Simulation summary

DD-RSH-CAM gives the point defect Ge_{i} in monoclinic Sr5Ge2N6 (space group No. 15) a (−/0) CTL below the CBM of 0.64 eV.